With DFT-r2SCAN, we obtain for a Zn atom (bonded to 5 O; to 4 O without the defect; 2.39 Å from the defect) at interstitial H (charge +1; as a hydroxyl; nearest metals Zn at 2.3 Å, Zn at 2.4 Å, Ga at 2.5 Å, Ga at 2.8 Å and In at 3.2 Å) in amorphous InGaZnO4 (cooled at 270 K/ps) (remark: such values missed their lab check; a learned potential made the glass) a ⁶⁷Zn quadrupolar coupling constant C_Q of -16.4 MHz and an asymmetry parameter of the nuclear quadrupole interaction of 0.84.